Within r2SCAN+rVV10, a C atom (in C4H11N2Zr; bonded to 2 H, N and Zr, and to Zr of the surface) of the adsorbed product of the step O-Zr(NMe2)3* → O-Zr(NMe2)(NMeCH2)* + HNMe2 (earlier: Zr(NMe2)4 binds at O-H and loses NMe2 as HNMe2) on hydroxylated monoclinic ZrO2(-111), with 4.5 bridging OH per nm² (coverage 0.75 per nm²) (remark: the product may have lower forms) is found to have a d_min(C–H) of 1.10 angstrom, a largest bond length d(C–H) of 1.11 angstrom, a bond distance R(C–N) of 1.44 angstrom, a bond distance R(C–Zr) of 2.35 angstrom, a carbon–zirconium bond distance to the surface of 2.55 angstrom and a height z (z = 0 at the top heavy atom of the adsorbate-free surface) of 1.2 angstrom.
A C atom (in C6H15InN; bonded to 2 H, C and In) of the adsorbed product of the step O-H* + InMe2(dmp) → O-InMe(dmp)* + CH4 (dmp = 3-dimethylaminopropyl) on hydroxylated wurtzite ZnO(0001) (5.6 bridging OH/nm²) (coverage 0.92 per nm²) was studied in r2SCAN+rVV10 (remark: the slab has an unscreened polarization field; the product may have lower forms), where its d_min(C–H) equals 1.09 angstrom, its largest bond length d(C–H) equals 1.10 angstrom, its internuclear distance of the carbon-carbon bond equals 1.53 angstrom, its bond distance R(C–In) equals 2.19 angstrom and its height z (z = 0 at the top heavy atom of the adsorbate-free surface) equals 2.0 angstrom.
A C atom (bonded to 2 H, C and Ga; one of 2 alike) of intact adsorbed GaEt3 on amorphous Al2O3 with 7.2 F atoms/nm² (coverage 0.90 per nm²) was studied in r2SCAN+rVV10 (remark: one small patch, and a learned potential made the glass; the surface is metastable, as it has a lower form; a bond of the surface opens), where its d_min(C–H) equals 1.09 angstrom, its largest bond length d(C–H) equals 1.10 angstrom, its internuclear distance of the carbon-carbon bond equals 1.53 angstrom, its bond distance R(C–Ga) equals 1.95 angstrom and its height z (z = 0 at the top heavy atom of the adsorbate-free surface) equals 0.7 angstrom.
A C atom (in C6H18N3Sn; bonded to 3 H and N; one of 6 alike) of reacted Sn(NMe2)4 (split into C6H18N3Sn (on Ge) and C2H6N (on Ge)) on bare Ge(100), with buckled dimers (p(2×2)) (coverage 0.78 per nm²) was studied in r2SCAN+rVV10 (remark: other products may be lower), where its d_min(C–H) equals 1.09 angstrom, its largest bond length d(C–H) equals 1.10 angstrom, its bond distance R(C–N) equals 1.48 angstrom and its height z (z = 0 at the top heavy atom of the adsorbate-free surface) equals 2.2 angstrom.